ZnCd₂MgSe₄ (I4̄) | PBE0@PBE | calculated electronic band gap: 2.8 eV
SrBi2O4, sheet | DFT-PBEsol | calculated electronic band gap: 2.7 eV